Simulation summary

crystal, system, theory, remark, result
"amorphous TiO2 with 4.1 OH per nm², carrying the product of O-H* + MoCp2H2 → O-MoH(C5H5)2* + H2", "reaction MoH(C5H5)2* + H2 → MoH2(C5H5)2* + H* (with that H on an atom that held the fragment, and then MoC10H12 leaves to the gas), 1.46 nm² cell", HSE06-D3(BJ)//r2SCAN+rVV10, "not checked against measurements; an approximate top, which may be no true saddle; one patch of a glass that a learned potential made", activation barrier (from the adsorbed state) 0.58 eV; transition-state energy (relative to the separated reactants) 0.47 eV
"methylated amorphous SiO2 (a model of SiOCH), with 2.8 Si-CH3 and 1.4 OH per nm², carrying the product of Mo(CO)6 → Mo(CO)5* + CO", "reaction Mo(CO)5* + H2 → Mo(CO)5(H2) (which leaves the surface), 1.45 nm² cell", r2SCAN+rVV10, not checked against measurements; one patch of a glass that a learned potential made; the slab may have a lower form, activation barrier (from the adsorbed state) 0.48 eV; transition-state energy (relative to the separated reactants) 0.39 eV; reaction energy (from the separated reactants to the adsorbed products) -0.03 eV; reaction energy (from the separated reactants to the separated products) 0.45 eV; desorption energy of the gaseous product 0.49 eV